Calculated properties

harmonic transition-state theory on RPBE//rev-vdW-DF2 run on the reaction CH4* → CH3* + H* on Rh(211) precovered with 7.5 CH3 per nm², 1.07 nm² cell finished: log10 k_fwd (s⁻¹) at 200 °C = -11.3, log10 k_fwd (s⁻¹) at 300 °C = -7.7, log10 k_fwd (s⁻¹) at 400 °C = -5.1, log10(k_rev/s⁻¹) at 300 °C, per site at unit coverages = 10.6, log10 γ (reaction probability per gas-phase collision with the surface, no blocking by the layer, 300 °C) = -20.7